HSE06 hybrid DFT run on Ti8Mo2NiPd (I4/mmm, No. 139) finished: density of electronic states g(E) within roughly 0.4 eV on either side of the Fermi level = 1.000 states/eV per atom
DD-r²SCANH run on YAgSn2S4 (P2/m), +2% uniaxial strain along [001], other dimensions held finished: calculated band gap = 1.32 eV
BEEF-vdW run on ScZrCu2Ga2 (P-6m2, No. 187) finished: density of electronic states g(E) within roughly 0.2 eV on either side of the Fermi level = 0.717 states/eV per atom
HSE06 hybrid DFT run on thallium cobalt trichloride (TlCoCl3) (P6_3/mmc, No. 194) finished: maximum site-projected spin moment = 2.706 μB